First-principles data

According to GGA-PBEsol, a (010)-oriented surface of AlInS2 [Ima2] (t_film = 9.0 Å) has a surface energy of 0.31 J/m2. At the r²SCAN level, a (100)-oriented surface of YTe2 [P4/nmm] (t_film = 15.3 Å) shows a mean distance to the nearest neighbour of 3.100 Å, a distance between the film's outermost nuclei of 14.28 Å and a shortest distance between two atoms of 3.011 Å. At the r²SCAN level, Hg2Cd3SeTe4 [R3m] shows a lattice constant a of 4.586 Å and a lattice constant c of 56.03 Å. According to r²SCAN+rVV10, Pd substituting for Ta in Ta2O5 [Cmmm] (1 in 8) has a net spin moment of the cell of 0.989 μB and a largest spin moment on one atom of 0.278 μB. At the r²SCAN level, IrRu5 [P-62m] shows an energy of formation of -0.04 eV/atom. According to GGA-PBEsol, the (110) surface of TbPtSb [F-43m] (4.6 Å film) has a surface energy of 1.18 J/m2. At the PBEsol+DMFT level, GaNi3B [R-3m] shows a computed band gap of 0.00 eV. According to HSE12+SOC, Au2CaSi2 [I4/mmm] has a computed band gap of 0.00 eV. According to HSE, neutral C_i in BiIn3Mg12 [P4/mmm] (32-atom cell, μi = μi(pure element)) (remark: doubtful: it includes the strain energy of another functional's geometry) has a defect formation energy of 0.58 eV. According to rev-vdW-DF2, a neutral Zr vacancy (15-fold site) in Zr2PdGe2 [C2/m] (30-atom cell) has a density of states within about 0.4 eV of the Fermi level of 0.522 states/eV per atom. At the r²SCAN+D3(BJ) level, BiSb3Te6 [Pm] shows an energy of formation of -0.16 eV/atom. At the SCAN+rVV10 level, Ga2YLaO6 [R32] shows a volume of 11.3 Å³/atom. According to HSE, a (100)-oriented surface of Nb3TiC2N2 [I4/mmm] (t_film = 10.9 Å) has a computed band gap of 0.00 eV. According to GGA-PBEsol, Au2SnBi [Pmmn] (remark: without LO-TO splitting) has a top optical phonon of 168 cm-1. At the GGA-PBEsol level, a neutral Sn-on-S antisite (next to 3 Sn) in a sheet of Sn2PtS6 (27-atom cell, from the pure elements) shows a defect formation energy of 2.61 eV. According to HSE, Zn3Hg12Cd6Te20I [Cm] has a computed widest gap near the Fermi level of 0.224 eV and a computed gap between filled and empty levels of 0.000 eV.